Calculated properties

According to r2SCAN, Zr2RhAu intermetallic in Amm2, No. 38 has a mean Bader basin volume V_Bader of Zr of 14.2 Å^3, a mean Bader basin volume V_Bader of Rh of 23.6 Å^3 and a mean Bader basin volume V_Bader of Au of 25.2 Å^3.
At the r2SCAN with spin–orbit coupling level, Rb4P2Se6·4H2O in Pnnm, No. 58 shows a spin-splitting energy ΔE (VB) of 0.00 meV, a valence-band linear Rashba/Dresselhaus spin-splitting coefficient of 0.00 eV Å, a spin splitting of the conduction band of 0.00 meV and a spin-splitting strength α in the conduction band of 0.00 eV Å.
At the r2SCAN level, ScRhGa3 in Pm-3m shows an absorption cross section per unit volume of a small sphere in water from 400 to 700 nm of 13 μm²/μm³ and an absorption cross section per unit volume of a small sphere in water from 700 to 1350 nm of 5.6 μm²/μm³.
According to r2SCAN, Pt6B in C2/c has an interband part of Im ε(ω) at a photon energy of 0.5 eV of 96, an interband part of Im ε(ω) at a photon energy of 0.75 eV of 61, an interband part of Im ε(ω) at a photon energy of 1 eV of 42, an interband part of Im ε(ω) at a photon energy of 1.25 eV of 32, an interband part of Im ε(ω) at a photon energy of 1.5 eV of 26 and an interband part of Im ε(ω) at a photon energy of 2 eV of 17.